Simulation summary

formula; case; method; remark; result
2-atom Co cluster on chlorinated monoclinic HfO2(-111), with 2.3 terminal Cl and 6.9 bridging Cl per nm²; lowest-energy configuration found, surface reaction allowed; r²SCAN+rVV10; "this method missed its lab check; it reacts with the surface, and a lower structure may well be missing"; "binding energy per atom relative to isolated adatoms (positive = bound) 0.50 eV; energy released per atom on forming the adsorbed cluster from free gas-phase atoms (positive if exothermic) 2.97 eV"
a 2-atom Au cluster on monolayer 1T-HfS2; lowest flat-lying form; r²SCAN+rVV10; -; "d_min(Au-Au) in the cluster 2.56 Å; nearest-neighbor distance to a surface S atom 2.37 Å; Q_Bader of the cluster -0.11 e; net Hirshfeld spin moment of the cluster 0.0 Bohr magnetons; cluster–substrate binding energy excluding the relaxation of the detached cluster (positive = bound) 1.35 eV"
bare Ru(0001); "surface Ru atom (bonded to 9 Ru, and to F and Mo of the adsorbate; level with the adsorbate-free surface's top heavy atom) beside intact adsorbed MoF6, coverage 0.99 per nm²"; r²SCAN ΔSCF on r²SCAN+rVV10 geometries; "its lab check passed, but had no case like this; at best metastable, as a reacted form is lower"; "Ru 3d5/2 BE (vs. E_F, one-point calibration to experiment) 279.96 eV; Ru 3d5/2 binding energy shift relative to the substrate peak -0.04 eV; initial-state contribution to the Ru 3d5/2 core-level shift relative to the substrate peak -0.07 eV; final-state (screening) contribution to the Ru 3d5/2 binding energy shift from the substrate line 0.03 eV"
S substituting for Si at the coincidence interface of B20 CoSi(001) with Ru(0001); one solute per 0.96 nm² of interface, lattice-matched at 5:15 surface cells with a 11.6° twist, mismatch strain of 2.5% and -1.4% taken up by Ru; r2SCAN meta-GGA; "not checked against measurements; an idealized interface, with no sites tried inside the Ru; the host has moments that may be an artifact; the interface was relaxed in a higher electronic state; the conductor would break within itself first"; free-surface segregation energy from a substitutional site in bulk CoSi (negative if bound), solute on the CoSi fracture surface -2.51 eV